Formula & Symmetry & Case & Theory & Remark & Result \\
\hline
*SiClI → *SiCl + *I on NbSi$_{2}$(10-12) (Si-terminated) & - & - & harmonic transition-state theory on r²SCAN+rVV10//rev-vdW-DF2 & the same calculation in rev-vdW-DF2 missed its lab check on barriers; the saddle has no imaginary mode on a rigid slab; the surface itself rearranges & 200 °C forward rate constant, log10(k/s⁻¹) 13.0; 300 °C forward rate constant, log10(k/s⁻¹) 13.1; 400 °C forward rate constant, log10(k/s⁻¹) 13.1; lg(k$_{rev}$/s⁻¹) at 300 °C, site-normalised, unit coverages 3.8 \\
amorphous ternary oxide containing indium and zinc in a mole ratio of 1 to 5 & - & O atom (bonded to 1 In and 3 Zn; 3.29 Å from the defect) at an O vacancy (charge 0; the missing O was bonded to 4 Zn; nearest metals Zn at 1.5 Å, Zn at 1.8 Å, Zn at 2.0 Å, Zn at 2.4 Å and Zn at 3.2 Å) & LAK on r²SCAN geometries & such values missed their lab check; a learned potential made the glass & C_Q(¹⁷O) -2.75 MHz \\
rhombohedral LaAlO$_{3}$ & - & substitutional ruthenium on the aluminum site & DD-RSH-CAM & - & minimum Ru–O interatomic distance in charge state 0 1.99 Å; Δr(Ru) from the lattice site, q = 0 0.00 Å; minimum Ru–O interatomic distance in charge state -1 2.06 Å; Δr(Ru) from the lattice site, q = -1 0.00 Å \\
a rearranged form of bare C54-TiSi2(001), after adsorbing 15.3 H per nm² & - & 1.57 nm² cell & r²SCAN+rVV10 & a rebuilt layer, which a real surface needn't reach & mean Bader charge (added H bonded to 1 Si and 1 Ti) -0.66 e; mean H-Ti bond length (added H bonded to 1 Si and 1 Ti) 1.933 Å; mean H-Si bond length (added H bonded to 1 Si and 1 Ti) 1.601 Å \\
Ni2NbAl & Fm-3m & r2SCAN structure & r²SCAN + Boltzmann transport with a constant relaxation time & this method missed its lab check on Hall coefficients for a constant mean free path; the lattice has imaginary phonons at 295 K in one or more functionals & ordinary R$_{H}$ (295 K, B → 0) 1.43 ×10⁻¹⁰ m³/C \\
[SiO$_{2}$F(OH)]2- + HF = [SiO$_{2}$F$_{2}$]2- + H$_{2}$O (aqueous) & - & - & r²SCAN-D4/SMD//B3LYP-D4 with no outer waters & not checked against measurements, and ωB97M-V/SMD's mean absolute error on binding constants is 8.1 log units & log_10 K (25 °C) 9.6 \\
an isolated pair of neutral Rb and Xe atoms & - & lowest electronic state found, relative to the separate atoms & scalar-relativistic Hartree-Fock & not checked against measurements & pair interaction energy at an interatomic distance of 1.3 Å 100.2 eV; pair interaction energy at an interatomic distance of 1.4 Å 74.33 eV; pair interaction energy at an interatomic distance of 1.5 Å 55.92 eV; pair interaction energy at an interatomic distance of 1.6 Å 42.13 eV; pair interaction energy at an interatomic distance of 1.8 Å 24.13 eV; pair interaction energy at an interatomic distance of 2 Å 13.83 eV \\
initially bare α-MoO3(010), after adsorbing 3.1 HF per nm² & - & 1.29 nm² cell & HSE06//r²SCAN+rVV10 & the slab may be too thin & highest occupied state of the slab's upper half relative to the vacuum level -9.66 eV; lowest unoccupied eigenvalue of the upper half of the slab, aligned to the vacuum level -6.39 eV \\
a free-standing (100) film of 3 cation layers cut from body-centred tetragonal (P42/mnm) AlN & - & indexed on a 5.3 × 5.3 × 3.1 Å cell, bare & r²SCAN+rVV10 & not checked against measurements & cation-plane spacing d(1–2), numbered from the outermost plane, mean of top and bottom 2.446 Å \\
gaseous RhCl(CO)2 & - & name: dicarbonylchlororhodium & ωB97X-D3(BJ) & - & distance between the rhodium and chlorine atoms 2.244 Å; minimum Rh–C distance between central atom and ligand 1.808 Å; longest centre–ligand distance r$_{max}$(Rh–C) 1.872 Å; C–Rh–C valence angle 89 °; smallest C–Rh–Cl valence angle 100 °; largest angle subtended at Rh by C and Cl 171 ° \\
reaction RhCl(PF3)2* + Si* → Rh(PF3)2* + SiCl* on the Rh(111) surface & - & - & harmonic transition-state theory on RPBE//rev-vdW-DF2 & the saddle is only one stage's, and another may be higher; DFT didn't follow the whole path & log10 of the forward reaction rate per site in s⁻¹ at unit coverages and 200 °C 10.5; log10 of the forward reaction rate per site in s⁻¹ at unit coverages and 300 °C 10.9; log10 of the forward reaction rate per site in s⁻¹ at unit coverages and 400 °C 11.1; lg(k$_{rev}$/s⁻¹) at 300 °C, site-normalised, unit coverages 3.5 \\
Gd-doped wurtzite GaN with Gd on 16.7% of cation sites & - & (0001) layer biaxially strained by +2%, one Ga$_{40}$Gd$_{8}$N$_{48}$ quasirandom cell, no configurational averaging & r²SCAN+rVV10 & - & theoretical density 6.456 g cm⁻³; effective polar phonon frequency (⊥ c) 486 cm⁻¹; c-axis effective polar phonon wavenumber 437 cm⁻¹ \\
dissociative electron attachment to gas-phase TaCl$_{4}$(OSiH$_{3}$) yielding Cl⁻ and TaCl$_{3}$(OSiH$_{3}$) & - & - & B2GP-PLYP-D3(BJ)//ωB97X-D3(BJ) & not checked against measurements & thermodynamic threshold energy at 0 K 0.46 eV \\
substrate-free HfO$_{2}$ film 3 cation layers thick, cut parallel to the (112) plane of the tetragonal P42/nmc crystal & - & indices based on a 3.6 × 3.6 × 5.2 Å unit cell, bare surfaces, symmetry preserved & r²SCAN+rVV10 & not checked against measurements; keeps its phase only while its symmetry is held & mean bond distance from surface O to its 2 nearest-neighbor cations 2.01 Å; mean net Bader charge of surface O coordinated to 2 metal atoms -1.27 e \\
intact N$_{2}$ molecule in the interstitial space of amorphous In–Ga–Zn oxide (In/Ga/Zn = 1/4/1) & - & Fermi energy at the conduction band edge, relative to gaseous N$_{2}$ & r2SCAN & a learned potential made the glass; not checked against measurements; without dispersion & σ(E$_{f}$) across void-adjacent sites for q = 0 0.44 eV \\
HfO$_{2}$/Si(001) stack & - & interface 1, the upper (001) face of Si against HfO2 & HSE06 & one small model of the interface; this method missed its lab check & ΔE$_{v}$ (Si VBM − a-HfO$_{2}$ VBM) 2.17 eV; conduction band offset, E$_{C}$(a-HfO$_{2}$) − E$_{C}$(Si) 2.26 eV \\
amorphous Al$_{2}$O$_{3}$ with 7.2 OH per 100 Å² of surface & - & reaction O-H* + AlMe2(OiPr) → O-AlMe(OiPr)* + CH4 (AlMe2(OiPr) = isopropoxodimethylaluminium) at a full inhibitor layer of (dimethylamino)trimethylsilane (bound by SiMe3(NMe2) + H* → SiC3H9* + C2H7N; 2.7 per nm²), less one molecule per cell,, A = 1.11 nm² per cell & r²SCAN+rVV10 & one patch of a glass that a learned potential made; the slab has a lower form & H–C distance between the reacting atoms in the transition state 1.42 Å; Al–O distance between the reacting atoms in the transition state 2.87 Å; O–H distance between the reacting atoms in the transition state 1.22 Å; Al–C distance between the reacting atoms in the transition state 2.10 Å \\
reactant complex of the gas-phase abstraction Pt(CH3)3Cp + H → Pt(CH2)(CH3)2Cp + H2 & - & in the doublet electronic state & PBE0-D3(BJ)//ωB97X-D3(BJ) & not checked against measurements & ΔH(298 K) relative to separated reactants -0.4 kJ/mol \\
Cu interstitial in a-TiO$_{2}$ & - & most stable site in each amorphous cell, cell-averaged & r2SCAN & not checked against measurements; a learned potential made the glass & (2+/+) double donor level above the valence band 1.86 eV \\
F-loss channel forming CF$_{3}$C(O)C(CF$_{3}$)$_{2}$⁻ in DEA to gaseous C$_{5}$F$_{10}$O & - & parent molecule: perfluoro(3-methyl-2-butanone) & PBE0-D3(BJ)//ωB97X-D3(BJ) & not checked against measurements & thermodynamic threshold energy at 0 K 0.25 eV \\
GaN with 8.33% cation-site Y doping in the layered-hexagonal (h-BN-type) phase, layers held planar & - & Ga$_{44}$Y$_{4}$N$_{48}$ SQS supercell, one configuration, coherent with wurtzite (0001) at +3% biaxial strain & r²SCAN+rVV10 & not checked against measurements & a 3.329 Å; lattice constant c 4.793 Å \\
Al solute atom at the [001] symmetric tilt Σ5 (310) grain boundary in face-centred cubic Cu & - & replacing the least crowded copper atom, one solute atom for every 0.81 nm² & r2SCAN & this method missed its lab check & segregation energy from substitutional solution in bulk copper (negative when the solute is bound) -0.19 eV \\
clean Ge(001)-2×1 & - & neutral Ga atom on Ge's site, 1.28 nm² cell & r²SCAN+rVV10 & - & mean bond distance from Ga in the top atomic layer to neighbouring host atoms 2.50 Å; mean distance from Ga in the second atomic layer to its bonded host neighbours 2.46 Å; mean length of the Ga atom's bonds to the host (in the third atomic layer (between the dimer rows)) 2.46 Å; mean length of the Ga atom's bonds to the host (in the third atomic layer (under a dimer row)) 2.49 Å; mean length of the Ga atom's bonds to the host (in the fourth atomic layer (between the dimer rows)) 2.45 Å; mean length of the Ga atom's bonds to the host (in the fourth atomic layer (under a dimer row)) 2.43 Å \\
amorphous TiO$_{2}$ with 4.1 OH per 100 Å² of surface & - & reaction O-H* + Hf(NMe2)4 → O-Hf(NMe2)3* + HNMe2 (Hf(NMe2)4 = tetrakis(dimethylamido)hafnium) at a full inhibitor layer of acetylacetone (enol) (bound by Hacac + OH* → C5H7O2* + H2O; 2.0 per nm²), 10 Pa gas pressure, 1.46 nm² cell & transition-state theory on rev-vdW-DF2//r²SCAN+rVV10 & not checked against measurements; one patch of a glass that a learned potential made; with estimated vibrations & Arrhenius activation energy for reaction from the adsorbed state (250 °C) 0.66 eV; log10[k(250 °C)/s⁻¹] for the adsorbed precursor state reacting 6.7; log10(k$_{rev}$/s⁻¹) at 250 °C 0.4; lg of the reactive collision probability at the surface at 250 °C -9.8 \\
the aqueous cleavage of the Si-O bond of SiF3-OGe(OH)3 (a cluster model of SiGe's oxide) by HF & - & 3 further explicit waters, etchant at 1 mol/L, associative path & ωB97M-V/SMD//B3LYP-D4 & this method missed its lab check & electronic energy of the reactant complex relative to the isolated reactants -43.1 kJ/mol; E$_{el}$(TS1, Si-F formation) − E$_{el}$(separated reactants) -35.4 kJ/mol; electronic energy of formation of the first intermediate (adduct) from the isolated reactants -78.6 kJ/mol; electronic energy of the second transition state relative to the separated reactants (Si-O forms and H transfer) -53.9 kJ/mol; electronic energy change on forming the second intermediate (an adduct) from the isolated reactants -70.9 kJ/mol; ΔE$_{el}$ of the H-transfer transition state TS3 vs. separated reactants -70.4 kJ/mol \\
beta-Si3N4 & P63/m & Sb on N's site, charge +2, on the N site with 3 Si at 1.73 Å & r2SCAN & such values missed their lab check & initial-state shift in N 1s core-electron binding energy (ΔCEBE) from its perfect-crystal value, for a single atom 2.3 Å from the defect center 2.99 eV; initial-state shift in N 1s core-electron binding energy (ΔCEBE) from its perfect-crystal value, for a single atom 2.8 Å from the defect center 1.98 eV; initial-state ΔE$_{B}$(N 1s) w.r.t. perfect crystal (avg. of 3 atoms at r = 3.0 Å from defect center, lower-valued of 2 site types at this r) 0.99 eV; initial-state ΔE$_{B}$(N 1s) w.r.t. perfect crystal (avg. of 3 atoms at r = 3.0 Å from defect center, higher-valued of 2 site types at this r) 1.18 eV; ΔE$_{B}$(N 1s) relative to the perfect crystal (initial state, mean of 3 atoms 3.1 Å from the defect centre) 1.17 eV \\
*AlClI → *AlI + *Cl on Al$_{3}$Ti(110) (Al-terminated) & - & - & RPBE//rev-vdW-DF2 & - & forward barrier E$_{a}$,fwd, referenced to the adsorbed reactant 0.37 eV \\
one N atom replacing one O atom in amorphous In-Ga-Zn oxide (In:Ga:Zn atomic ratio 1:2:1) & - & at the oxygen site bound to zinc at 1.87 and 1.91 Å and to indium at 1.99 Å before defect formation & HSE06 & a learned potential made the glass; not checked against measurements, and a related check on crystals missed; a single hole may be bound too weakly; one site in one model; includes a lasting rearrangement of the glass & U_eff 0.25 eV \\
gas-phase dissociation SnH3(NHMe)⁻ → SnH3 + NHMe⁻ & - & - & ωB97M-V//ωB97X-D3(BJ) & not checked against measurements; the ion is at best metastable & energy of dissociation at 0 K 2.09 eV \\
H-terminated Si(001)-(2×1) except at the reaction site & - & reaction GeH3CH3(g) → GeH2CH3* + H* (dissociative adsorption) at the two atoms of one dimer (bare Si and bare Si), A = 2.36 nm² per surface cell & transition-state theory on HSE06-D3(BJ)//r²SCAN+rVV10 with a CCSD(T) cluster correction & r2SCAN+rVV10 missed its lab check on barriers & log10 k (s⁻¹) for barrier crossing from the adsorbed state, 800 °C 10.2; log10 k (s⁻¹) for barrier crossing from the adsorbed state, 1000 °C 10.5 \\
bare Mo(110) & - & reaction Hf(NMe2)4 → C8H23HfN4* + H* (by C-H scission; Hf(NMe2)4 = tetrakis(dimethylamido)hafnium) at a full inhibitor layer of aniline (bound by aniline → C6H6N* + ½ H2; 2.6 per nm²), 1.54 nm² cell, gas at 10 Pa & transition-state theory on r²SCAN+rVV10 & not checked against measurements; with estimated vibrations & log10 of the prefactor of the reaction from the adsorbed state in s⁻¹ at 250 °C 9.1; log10[k(250 °C)/s⁻¹] for the adsorbed precursor state reacting -5.2 \\
the reaction cyclo[C(CHCH)CCHCHCH]* → cyclo[C(CCH)CCHCHCH]* + H* on Ir(211) & - & - & r²SCAN+rVV10//rev-vdW-DF2 & the same calculation in rev-vdW-DF2 missed its lab check & forward barrier E$_{a}$,fwd, referenced to the adsorbed reactant 0.59 eV \\